First-principles data

Task: estimate the r2SCAN result for an In atom (bonded to 6 O; 3.65 Å from the defect) at an O vacancy holding two H (charge 0; as two H on metals; the missing O was bonded to 3 In and 1 Zn; nearest metals In at 2.1 Å, In at 2.3 Å, Zn at 2.3 Å, In at 2.4 Å and Zn at 2.9 Å) in amorphous InGaZnO4 (remark: not checked against measurements; a learned potential made the glass; includes a lasting rearrangement of the glass; with the core hole its sign may differ).
Answer: In 1s binding energy shift without final-state effects, relative to the In average in the defect-free film 0.09 eV and initial-state chemical shift of the In 1s XPS binding energy from the same atom's defect-free value -0.01 eV